Computed values

bare Rh(111) surface, N atom (bonded to 2 N, and to Rh of the surface) of intact adsorbed benzotriazole, coverage 1.01 per nm² by PBEsol ΔSCF on r2SCAN+rVV10 geometries (remark: its lab check passed, but had no case like this) -> BE(N 1s) relative to the Fermi edge with single-line experimental calibration 399.35 eV
amorphous In-Ga-Zn oxide (In:Ga:Zn = 1:1:4), Zn atom (bonded to 4 O; 3.97 Å from the defect) at an O vacancy holding one H (charge -1; as H on metal; the missing O was bonded to 1 In, 1 Ga and 2 Zn; nearest metals Zn at 1.6 Å, In at 1.6 Å, Zn at 2.1 Å, Zn at 2.4 Å and Ga at 2.9 Å) by LAK on r2SCAN geometries (remark: such values missed their lab check; a learned potential made the glass; it may ionize in a larger cell; metals trap two of the electrons, and in HSE06 such forms are almost never as stable as charge +1; the sign means little, as η is near 1) -> ⁶⁷Zn C_Q 30.9 MHz